Computed values

Within r²SCAN, the (01-15) surface of Sc2B2O (#166) is found to have an electron work function of 3.00 eV.